formula & symmetry & case & method & result \\
\hline
F$_6$HgSn & R$\bar{3}$, no. 148 & - & r²SCAN+rVV10 & net moment 0.00 μB/atom \\
Bi$_3$O$_6$Sm & R3, no. 146 & - & r²SCAN & bulk modulus 62 GPa \\
InPdSb & F$\bar{4}$3m, no. 216 & neutral missing Sb atom, Sb-rich & r²SCAN & defect formation energy 0.95 eV \\
Hf4N5 & I4/m & dilute P solute & r²SCAN & heat of solution of P 1.09 eV; heat of solution of P at saturation 1.59 eV; change of volume by one atom of P 11.0 Å³ \\